* Au2PtIn in I-4m2, No. 119: r²SCAN position of the reflectivity dip 620 nm, dip reflectivity R_dip 49 %
* La3RuIn in P21/m: r²SCAN plasma frequency ωp 2.34 eV, r.m.s. Fermi speed 3.01 ×10⁵ m/s, ρ·λ 29.1 ×10⁻¹⁶ Ω m², lowest plasma frequency ωp 2.02 eV, highest plasma frequency ωp in any direction 2.50 eV, ρλ along the most favorable axis 25.9 ×10⁻¹⁶ Ω m²